WC predicts that a (0001)-oriented Rh2Pd surface [P-3m1] (film thickness 19.8 Å) has an electron work function of 5.4 eV.
HISS gives a (001)-oriented Y3Sc2 surface [C2/c] (film thickness 8.3 Å) an electron work function of 3.2 eV.
MGGAC predicts that a (100)-oriented CaRu2As2 surface [I4/mmm] (film thickness 6.2 Å) has an electron work function of 4.2 eV.
r2SCAN predicts that the (110) surface of RuPtP [F-43m] (7.8 Å film) has an electron work function of 4.8 eV.
PBEsol gives the (110) surface of MgSc4Al5 [P4/mmm] (4.5 Å film) an electron work function of 3.5 eV.
LDA predicts that a (100)-oriented Sr2Ti2As2OF2 surface [I4/mmm] (film thickness 6.0 Å) has an electron work function of 2.8 eV.
BLYP gives a (101)-oriented Mn2Pd3 surface [I4/mmm] (film thickness 9.0 Å) (remark: not the ground state) an electron work function of 3.5 eV.
PBEsol gives the (110) surface of Au5Zn4Al [P4/mmm] (4.5 Å film) an electron work function of 4.7 eV.